Calculated properties

PBEsol on r2SCAN geometries predicts that Mn$_{i}$ migration in Nb (Im-3m) (remark: not checked against measurements; a lower path may be missing) has a solution energy at the highest saddle (against bulk Mn) of 2.66 eV.